When the (11-20) facet of potassium tribromide (space group No. 166) (10.6-Å-thick slab) is calculated with LDA (remark: doubtful: it includes the strain energy of another functional's geometry), the surface energy is 0.10 J/m2. We ran MS1 on a (110) thin film of Pt$_{5}$Rh$_{4}$ (around 12 Å thick, {100} surface in the parent cubic setting, substitutional Ir on the outermost Pt sites) and found that its density of states within about 0.2 eV of the Fermi level is 1.427 states/eV per atom.